Computed values

hybrid DFT (HSE06) predicts that hexagonal AlNb2N (space group P6_3/mmc, No. 194) has a computed band gap Eg of 0.00 eV. PET-OMat-S (machine-learned potential) gives cubic HfOS (space group P2_13, No. 198) (-1.5% uniaxial strain along [001]) an elastic strain energy of 1.601 meV per atom and a longitudinal stress in uniaxial tension (+) or compression (−) of -2.200 GPa. WC gives cubic ZrO2 (remark: doubtful: it includes the strain energy of another functional's geometry) a total energy with respect to the Pca21 structure of 29.32 meV per atom. DFT (r2SCAN) gives hexagonal ZrPo (space group P6_3/mmc, No. 194) (remark: without LO-TO splitting) a maximum zone-center phonon frequency (no LO-TO splitting) of 178 cm⁻¹. hybrid DFT (HSE06) predicts that cubic Pd5La (space group F-43m, No. 216) (on the lattice of LaCu5) has a bulk modulus B0 of 238 GPa. rSCAN gives tetragonal GaAlAu2Se4 (space group I-4, No. 82) a median energy of optical transitions of 3.688 eV. optB86b-vdW predicts that tetragonal Al4InSb2As3 (space group I-4m2, No. 119) has an electron effective mass of 0.08 mₑ. DFT (PBEsol) gives cubic Ag3Fe (space group Pm-3m, No. 221) (remark: not the ground state) a mean atomic volume of 15.7 A^3/atom. Buckingham (force field) predicts that anatase TiO2 (space group I41/amd) (-1% biaxial strain in the (001) plane) has an elastic strain energy of 3.083 meV per atom and a ⟨σ∥⟩ (tension positive) of -4.402 GPa. DFT (PBEsol) predicts that orthorhombic Zn2MoTi2Zr (space group Cmmm, No. 65) has a mean atomic volume of 16.1 A^3/atom. SevenNet-0 (machine-learned potential) gives orthorhombic Co2TaY2 (space group Immm, No. 71) (+1.5% biaxial strain in the (001) plane) a mean atomic volume of 19.4 A^3/atom. Measurements on unstrained MoMnO4 (monoclinic, C2/m) find a density of 4.05 g/cm³ (298 K). DFT (r2SCAN) gives wolframite-type MoMnO4 (space group P2/c, No. 13) (-0.75% biaxial strain in the (001) plane) an a of 4.721 angstrom, a b-axis length of 5.688 angstrom, a c of 4.983 angstrom, a theoretical density of 5.333 g/cm3, an average nearest-neighbor distance ⟨dNN⟩ of 1.873 angstrom and a shortest bond length from Mo to its first coordination sphere of 1.793 angstrom. PBE0@PBE predicts that ε-TeI4 (+2.25% uniaxial strain along [001], other dimensions held) has a computed direct gap Eg,dir of 3.156 eV. DFT (PBEsol) predicts that cubic NiV4InSe8 (space group F-43m, No. 216) has a lowest optical phonon frequency at Γ (imaginary shown as negative) of 88.18 cm⁻¹. Experimentally, unstrained Bi2MgO6 (P42/mnm) has an optical gap of 1.8 eV (diffuse reflectance). DFT (PBEsol) predicts that tetragonal Bi2MgO6 (space group P4_2/mnm, No. 136) (+1% biaxial strain in the (001) plane) has a computed band gap Eg of 0.00 eV. DFT (PBEsol) predicts that orthorhombic NiPt3Fe3Mn (space group Pmm2, No. 25) has an a of 2.679 angstrom, a b-axis length of 3.660 angstrom, a c of 10.61 angstrom, a theoretical density of 13.84 g/cm3 and an average nearest-neighbor distance ⟨dNN⟩ of 2.574 angstrom. DFT (r2SCAN) gives tetragonal In3NaAs2S2 (space group P-4m2, No. 115) a formation energy per atom of -0.70 eV/atom. SOGGA gives V6WPd (space group Fmmm) a density of states within about 0.4 eV of the Fermi energy of 0.936 states/eV per atom. hybrid DFT (HSE06) gives trigonal ScInN2 (space group P-3m1, No. 164) (P-3m1 order with 25% unlike pairs) a computed band gap Eg of 1.66 eV. SOGGA11 predicts that Cd3InTa2Pd18 (space group I4mm) (remark: doubtful: it includes the strain energy of another functional's geometry) has a formation energy per atom of -0.40 eV/atom. DFT (r2SCAN) predicts that rhombohedral Zn5CdMgO7 (space group R3m, No. 160) (at 10 GPa) has a change in cell volume of -6.119 %. rSCAN gives cubic InIr7 (space group Fm-3m, No. 225) (remark: doubtful: it includes the strain energy of another functional's geometry) a formation energy per atom of 0.01 eV/atom. LAK gives Co3Pt5 (space group Cmmm) (spins ferromagnetic) a magnetization M of 1.06 μB per atom. DFT (PBEsol) gives tetragonal InMoHf2 (space group P4/mmm, No. 123) a lowest optical phonon frequency at Γ (imaginary shown as negative) of 92.06 cm⁻¹. r²SCAN+D3(BJ) gives SnTeSe4 (space group C2/m) a mean atomic volume of 26.9 A^3/atom. GW (G0W0@PBEsol) predicts that cubic TiZr3O8 (space group P-43m, No. 215) (at 7.5 GPa) has a computed band gap Eg of 5.48 eV. rev-vdW-DF2 predicts that Mo4AuGeC2 (space group P-6m2) has a formation energy per atom of -0.03 eV/atom. PET-OMat-S (machine-learned potential) gives orthorhombic Bi4Nb4Cd3Mg (space group Amm2, No. 38) a lowest optical phonon frequency at Γ (imaginary shown as negative) of 36.80 cm⁻¹. DFT (PBEsol) predicts that rhombohedral TmLiSe2 (space group R-3m, No. 166) has a formation energy per atom of -1.54 eV/atom. hybrid DFT (HSE06) predicts that trigonal Al5GaP5As (space group P3m1, No. 156) (-1.2% biaxial strain in the (0001) plane) has a computed direct gap Eg,dir of 2.882 eV, an orientationally averaged effective hole mass (harmonic average) of 0.380 mₑ, an elastic strain energy of 3.901 meV per atom and a ⟨σ∥⟩ (tension positive) of -2.485 GPa. EAM (force field) predicts that trigonal Cu5Au4Co (space group P3m1, No. 156) has a G_VRH of 29.35 GPa, a Young's modulus (Voigt–Reuss–Hill average) of 82.46 GPa, an elastic modulus C11 of 184.6 GPa, an elastic modulus C12 of 137.6 GPa, an elastic modulus C13 of 109.5 GPa and an elastic modulus C33 of 215.3 GPa. r²SCAN+rVV10 predicts that HgSnSeTe (space group Amm2) has a mean atomic volume of 28.4 A^3/atom.